Calculated properties

formula & symmetry & functional & net moment [μB/atom] \\
\hline
tetragonal Ti$_4$SnSb & I4mm, tetragonal & DFT (r2SCAN) & 0.0 \\